[r2SCAN meta-GGA] amorphous Ga-Zn-O with Ga:Zn = 2:1, Zn atom (with a share of the trapped electrons; neighbours O at 2.00, 2.01 and 2.08 Å; nearest metal Zn at 2.39 Å; 2.55 Å from the defect) at interstitial H (charge -1; as a hydroxyl; nearest metals Ga at 2.4 Å, Zn at 2.5 Å, Zn at 3.1 Å, Ga at 3.1 Å and Zn at 3.2 Å) (remark: not checked against measurements; a learned potential made the glass; it may ionize in a larger cell; metals trap two of the electrons; without the cell's charged background, about 0.2 eV higher per unit of positive charge; with the core hole its sign may differ): initial-state Zn 1s binding energy relative to the average for zinc in the defect-free film = 0.07 eV, initial-state Zn 1s core-level binding energy shift relative to the same atom in the defect-free structure = -0.36 eV
[r2SCAN meta-GGA] amorphous In-Zn-O with In:Zn = 1:5, Zn atom (bonded to 4 O; 3.84 Å from the defect) at interstitial H (charge +1; as a hydroxyl; nearest metals Zn at 2.4 Å, Zn at 2.4 Å, Zn at 2.5 Å, Zn at 2.8 Å and Zn at 2.8 Å) (remark: not checked against measurements; a learned potential made the glass; without the cell's charged background, about 0.2 eV higher per unit of positive charge; with the core hole its sign may differ): initial-state Zn 1s binding energy relative to the average for zinc in the defect-free film = 0.15 eV, initial-state Zn 1s core-level binding energy shift relative to the same atom in the defect-free structure = 0.07 eV
[r2SCAN meta-GGA] amorphous In-Zn-O with In:Zn = 5:1, Zn atom (bonded to 3 O; to 4 O without the defect; 2.51 Å from the defect) at interstitial H (charge -1; as a hydroxyl; nearest metals Zn at 2.4 Å, Zn at 2.4 Å, Zn at 2.5 Å, In at 2.5 Å and In at 3.1 Å) (remark: not checked against measurements; a learned potential made the glass; metals trap two of the electrons, and in HSE06 such forms are almost never as stable as charge +1; includes a lasting rearrangement of the glass; without the cell's charged background, about 0.2 eV higher per unit of positive charge; with the core hole its sign may differ): initial-state Zn 1s binding energy relative to the average for zinc in the defect-free film = 0.86 eV, initial-state Zn 1s core-level binding energy shift relative to the same atom in the defect-free structure = 0.64 eV
[r2SCAN meta-GGA] amorphous Ga-Zn-O with Ga:Zn = 1:2, Zn atom (bonded to 4 O; 3.17 Å from the defect) at an O vacancy (charge +2; the missing O was bonded to 1 Ga and 3 Zn; nearest metals Ga at 2.1 Å, Zn at 2.3 Å, Zn at 2.4 Å, Zn at 2.5 Å and Zn at 3.2 Å) (remark: not checked against measurements; a learned potential made the glass; without the cell's charged background, about 0.2 eV higher per unit of positive charge; with the core hole its sign may differ): initial-state Zn 1s binding energy relative to the average for zinc in the defect-free film = 0.15 eV, initial-state Zn 1s core-level binding energy shift relative to the same atom in the defect-free structure = 0.27 eV
[r2SCAN meta-GGA] amorphous In-Ga-Zn-O (In:Ga:Zn = 1:4:1), Zn atom (bonded to 4 O; 3.69 Å from the defect) at interstitial H (charge -1; as H on metal; nearest metals Ga at 1.6 Å, Ga at 2.1 Å, In at 3.1 Å, Ga at 3.3 Å and Ga at 3.4 Å) (remark: not checked against measurements; a learned potential made the glass; usually not the lowest form at this charge; includes a lasting rearrangement of the glass; without the cell's charged background, about 0.2 eV higher per unit of positive charge; with the core hole its sign may differ): initial-state Zn 1s binding energy relative to the average for zinc in the defect-free film = 0.05 eV, initial-state Zn 1s core-level binding energy shift relative to the same atom in the defect-free structure = 0.02 eV
[r2SCAN meta-GGA] amorphous Ga-Zn-O with Ga:Zn = 1:1, Zn atom (bonded to 4 O; 3.38 Å from the defect) at an O vacancy holding two H (charge +2; as one H on metal and a hydroxyl; the missing O was bonded to 2 Ga and 1 Zn; nearest metals Ga at 1.8 Å, Zn at 2.2 Å, Ga at 2.9 Å, Zn at 3.1 Å and Ga at 3.2 Å) (remark: not checked against measurements; a learned potential made the glass; without the cell's charged background, about 0.2 eV higher per unit of positive charge; with the core hole its sign may differ): initial-state Zn 1s binding energy relative to the average for zinc in the defect-free film = 0.53 eV, initial-state Zn 1s core-level binding energy shift relative to the same atom in the defect-free structure = 0.30 eV
[r2SCAN meta-GGA] amorphous In-Ga-Zn oxide (In:Ga:Zn = 3:2:1), Zn atom (bonded to 4 O; 3.98 Å from the defect) at an O vacancy (charge +2; the missing O was bonded to 1 In and 2 Ga; nearest metals In at 2.3 Å, Ga at 2.3 Å, Ga at 2.4 Å, In at 2.9 Å and In at 3.4 Å) (remark: not checked against measurements; a learned potential made the glass; includes a lasting rearrangement of the glass; without the cell's charged background, about 0.2 eV higher per unit of positive charge; with the core hole its sign may differ): initial-state Zn 1s binding energy relative to the average for zinc in the defect-free film = 0.35 eV, initial-state Zn 1s core-level binding energy shift relative to the same atom in the defect-free structure = 0.15 eV
[r2SCAN meta-GGA] amorphous Ga-Zn-O with Ga:Zn = 1:5, Zn atom (bonded to 4 O; 3.53 Å from the defect) at interstitial H (charge -1; as H on metal; nearest metals Zn at 1.6 Å, Zn at 1.7 Å, Zn at 2.4 Å, Zn at 2.4 Å and Zn at 3.0 Å) (remark: not checked against measurements; a learned potential made the glass; usually not the lowest form at this charge; without the cell's charged background, about 0.2 eV higher per unit of positive charge; with the core hole its sign may differ): initial-state Zn 1s binding energy relative to the average for zinc in the defect-free film = -0.16 eV, initial-state Zn 1s core-level binding energy shift relative to the same atom in the defect-free structure = 0.03 eV
[r2SCAN meta-GGA] amorphous In-Zn-O with In:Zn = 1:2, Zn atom (with a share of the trapped electrons; neighbours O at 1.94, 1.95 and 2.00 Å; nearest metal In at 2.61 Å; 3.31 Å from the defect) at interstitial H (charge -1; as a hydroxyl; nearest metals In at 2.5 Å, In at 2.6 Å, In at 2.8 Å, In at 2.9 Å and In at 3.3 Å) (remark: not checked against measurements; a learned potential made the glass; metals trap two of the electrons, and in HSE06 such forms are almost never as stable as charge +1; includes a lasting rearrangement of the glass; without the cell's charged background, about 0.2 eV higher per unit of positive charge; with the core hole its sign may differ): initial-state Zn 1s binding energy relative to the average for zinc in the defect-free film = 0.59 eV, initial-state Zn 1s core-level binding energy shift relative to the same atom in the defect-free structure = 0.81 eV
[r2SCAN meta-GGA] amorphous In-Zn-O with In:Zn = 1:1, Zn atom (with a share of the trapped electrons; neighbours O at 1.92 and 2.06 Å; nearest metal Zn at 2.54 Å; 2.66 Å from the defect) at an O vacancy holding one H (charge -1; as H on metal; the missing O was bonded to 1 In and 3 Zn; nearest metals Zn at 2.2 Å, Zn at 2.2 Å, Zn at 2.2 Å, In at 2.3 Å and Zn at 2.7 Å) (remark: not checked against measurements; a learned potential made the glass; it may ionize in a larger cell; metals trap two of the electrons, and in HSE06 such forms are almost never as stable as charge +1; without the cell's charged background, about 0.2 eV higher per unit of positive charge; with the core hole its sign may differ): initial-state Zn 1s binding energy relative to the average for zinc in the defect-free film = 1.38 eV, initial-state Zn 1s core-level binding energy shift relative to the same atom in the defect-free structure = 1.29 eV
[r2SCAN meta-GGA] amorphous In-Zn-O with In:Zn = 1:3, Zn atom (bonded to 4 O; 2.89 Å from the defect) at an O vacancy holding two H (charge +2; as one H on metal and a hydroxyl; the missing O was bonded to 4 Zn; nearest metals Zn at 1.9 Å, Zn at 1.9 Å, Zn at 2.1 Å, Zn at 3.2 Å and Zn at 3.4 Å) (remark: not checked against measurements; a learned potential made the glass; without the cell's charged background, about 0.2 eV higher per unit of positive charge; with the core hole its sign may differ): initial-state Zn 1s binding energy relative to the average for zinc in the defect-free film = -0.07 eV, initial-state Zn 1s core-level binding energy shift relative to the same atom in the defect-free structure = 0.08 eV
[r2SCAN meta-GGA] amorphous In-Ga-Zn-O (In:Ga:Zn = 5:1:3), Zn atom (bonded to 4 O; 2.53 Å from the defect) at an O vacancy holding two H (charge +2; as one H on metal and a hydroxyl; the missing O was bonded to 2 In, 1 Ga and 1 Zn; nearest metals In at 2.2 Å, Zn at 2.2 Å, In at 2.3 Å, Ga at 2.3 Å and In at 3.4 Å) (remark: not checked against measurements; a learned potential made the glass; without the cell's charged background, about 0.2 eV higher per unit of positive charge; with the core hole its sign may differ): initial-state Zn 1s binding energy relative to the average for zinc in the defect-free film = -0.02 eV, initial-state Zn 1s core-level binding energy shift relative to the same atom in the defect-free structure = 0.10 eV
[r2SCAN meta-GGA] amorphous InGaZnO4 generated with a cooling rate of 3 K/ps, Zn atom (bonded to 4 O; 3.24 Å from the defect) at an O vacancy holding one H (charge -1; as H on metal; the missing O was bonded to 3 Ga; nearest metals Ga at 1.7 Å, Ga at 2.0 Å, Ga at 2.2 Å, Ga at 3.0 Å and Zn at 3.3 Å) (remark: not checked against measurements; a learned potential made the glass; metals trap two of the electrons, and in HSE06 such forms are almost never as stable as charge +1; without the cell's charged background, about 0.2 eV higher per unit of positive charge; with the core hole its sign may differ): initial-state Zn 1s binding energy relative to the average for zinc in the defect-free film = -0.59 eV, initial-state Zn 1s core-level binding energy shift relative to the same atom in the defect-free structure = 0.00 eV
[r2SCAN meta-GGA] amorphous In-Ga-Zn-O (In:Ga:Zn = 2:1:2), Zn atom (bonded to 4 O; 3.64 Å from the defect) at an O vacancy with one H 3.5 Å away (charge -1; as H on metal; the missing O was bonded to 1 In, 1 Ga and 1 Zn; the metals nearest to the vacant site are Zn at 1.7 Å, In at 1.9 Å, In at 2.4 Å, Zn at 3.3 Å and In at 3.4 Å) (remark: not checked against measurements; a learned potential made the glass; it may ionize in a larger cell; metals trap two of the electrons, and in HSE06 such forms are almost never as stable as charge +1; without the cell's charged background, about 0.2 eV higher per unit of positive charge; with the core hole its sign may differ): initial-state Zn 1s binding energy relative to the average for zinc in the defect-free film = -0.40 eV, initial-state Zn 1s core-level binding energy shift relative to the same atom in the defect-free structure = -0.01 eV
[r2SCAN meta-GGA] amorphous In-Ga-Zn oxide (In:Ga:Zn = 1:1:4), Zn atom (neighbours O at 1.83, 2.02, 2.07 and 2.07 Å; nearest metal Zn at 2.60 Å; 2.44 Å from the defect) at interstitial H (charge +1; as a hydroxyl; nearest metals Zn at 2.4 Å, Zn at 2.4 Å, Zn at 2.5 Å, Zn at 2.7 Å and In at 2.7 Å) (remark: not checked against measurements; a learned potential made the glass; without the cell's charged background, about 0.2 eV higher per unit of positive charge; with the core hole its sign may differ): initial-state Zn 1s binding energy relative to the average for zinc in the defect-free film = 0.62 eV, initial-state Zn 1s core-level binding energy shift relative to the same atom in the defect-free structure = 0.43 eV
[r2SCAN meta-GGA] amorphous In-Ga-Zn-O (In:Ga:Zn = 1:1:2), Zn atom (bonded to 4 O; 3.84 Å from the defect) at an O vacancy holding two H (charge 0; as two H on metals; the missing O was bonded to 1 In, 1 Ga and 2 Zn; nearest metals In at 2.1 Å, Zn at 2.1 Å, Zn at 2.1 Å, Ga at 2.5 Å and Zn at 3.4 Å) (remark: not checked against measurements; a learned potential made the glass; with the core hole its sign may differ): initial-state Zn 1s binding energy relative to the average for zinc in the defect-free film = -0.25 eV, initial-state Zn 1s core-level binding energy shift relative to the same atom in the defect-free structure = 0.19 eV
[r2SCAN meta-GGA] amorphous Ga-Zn oxide (Ga:Zn = 5:1), Zn atom (bonded to 3 O; 3.00 Å from the defect) at interstitial H (charge +1; as a hydroxyl; nearest metals Ga at 2.4 Å, Ga at 2.4 Å, Ga at 2.4 Å, Ga at 2.5 Å and Ga at 2.9 Å) (remark: not checked against measurements; a learned potential made the glass; without the cell's charged background, about 0.2 eV higher per unit of positive charge; with the core hole its sign may differ): initial-state Zn 1s binding energy relative to the average for zinc in the defect-free film = 0.61 eV, initial-state Zn 1s core-level binding energy shift relative to the same atom in the defect-free structure = 0.14 eV
[r2SCAN meta-GGA] amorphous In-Ga-Zn-O (In:Ga:Zn = 1:2:1), Zn atom (bonded to 5 O; to 4 O without the defect; 3.97 Å from the defect) at an O vacancy (charge 0; the missing O was bonded to 1 In, 1 Ga and 1 Zn; nearest metals Ga at 1.6 Å, Zn at 1.8 Å, In at 2.5 Å, Zn at 3.2 Å and Ga at 3.3 Å) (remark: not checked against measurements; a learned potential made the glass; with the core hole its sign may differ): initial-state Zn 1s binding energy relative to the average for zinc in the defect-free film = -0.20 eV, initial-state Zn 1s core-level binding energy shift relative to the same atom in the defect-free structure = 0.01 eV
[r2SCAN meta-GGA] amorphous In-Zn-O with In:Zn = 2:1, Zn atom (bonded to 4 O; 3.42 Å from the defect) at interstitial H (charge +1; as a hydroxyl; nearest metals Zn at 2.4 Å, Zn at 2.5 Å, In at 2.6 Å, Zn at 2.6 Å and Zn at 3.0 Å) (remark: not checked against measurements; a learned potential made the glass; without the cell's charged background, about 0.2 eV higher per unit of positive charge; with the core hole its sign may differ): initial-state Zn 1s binding energy relative to the average for zinc in the defect-free film = -0.39 eV, initial-state Zn 1s core-level binding energy shift relative to the same atom in the defect-free structure = -0.01 eV
[r2SCAN meta-GGA] amorphous In-Ga-Zn-O (In:Ga:Zn = 1:3:6), Zn atom (bonded to 5 O; 2.51 Å from the defect) at two interstitial H from a split H2 (charge 0; as one H on metal and a hydroxyl; the metals nearest to either H are Zn at 1.7 Å, Zn at 1.8 Å, Ga at 2.3 Å, Zn at 2.5 Å and In at 2.7 Å) (remark: not checked against measurements; a learned potential made the glass; with the core hole its sign may differ): initial-state Zn 1s binding energy relative to the average for zinc in the defect-free film = -0.09 eV, initial-state Zn 1s core-level binding energy shift relative to the same atom in the defect-free structure = 0.40 eV
[r2SCAN meta-GGA] amorphous In-Ga-Zn-O (In:Ga:Zn = 2:1:3), Zn atom (neighbours O at 1.96, 2.04, 2.04 and 2.05 Å; nearest metal In at 3.07 Å; 2.5 Å from the defect) at interstitial H (charge +1; as a hydroxyl; nearest metals Zn at 2.5 Å, Zn at 2.5 Å, Zn at 2.6 Å, In at 2.7 Å and In at 3.2 Å) (remark: not checked against measurements; a learned potential made the glass; includes a lasting rearrangement of the glass; without the cell's charged background, about 0.2 eV higher per unit of positive charge; with the core hole its sign may differ): initial-state Zn 1s binding energy relative to the average for zinc in the defect-free film = 0.51 eV, initial-state Zn 1s core-level binding energy shift relative to the same atom in the defect-free structure = 0.49 eV
[r2SCAN meta-GGA] amorphous In-Ga-Zn-O (In:Ga:Zn = 1:3:2), Zn atom (bonded to 4 O; 2.53 Å from the defect) at an O vacancy with one H 2.6 Å away (charge -1; as H on metal; the missing O was bonded to 1 Ga and 3 Zn; the metals nearest to the vacant site are Ga at 1.5 Å, Zn at 1.7 Å, Zn at 1.8 Å, Zn at 3.0 Å and Ga at 3.3 Å) (remark: not checked against measurements; a learned potential made the glass; metals trap two of the electrons, and in HSE06 such forms are almost never as stable as charge +1; without the cell's charged background, about 0.2 eV higher per unit of positive charge; with the core hole its sign may differ): initial-state Zn 1s binding energy relative to the average for zinc in the defect-free film = -0.15 eV, initial-state Zn 1s core-level binding energy shift relative to the same atom in the defect-free structure = -0.07 eV
[r2SCAN meta-GGA] amorphous In-Ga-Zn-O (In:Ga:Zn = 4:1:1), Zn atom (neighbours O at 1.87, 1.94, 1.98 and 2.01 Å; nearest metal In at 3.05 Å; 2.19 Å from the defect) at an O vacancy (charge +2; the missing O was bonded to 2 In, 1 Ga and 1 Zn; nearest metals Zn at 2.2 Å, Ga at 2.3 Å, In at 2.5 Å, In at 2.5 Å and Ga at 3.2 Å) (remark: not checked against measurements; a learned potential made the glass; includes a lasting rearrangement of the glass; without the cell's charged background, about 0.2 eV higher per unit of positive charge; with the core hole its sign may differ): initial-state Zn 1s binding energy relative to the average for zinc in the defect-free film = 0.06 eV, initial-state Zn 1s core-level binding energy shift relative to the same atom in the defect-free structure = -0.45 eV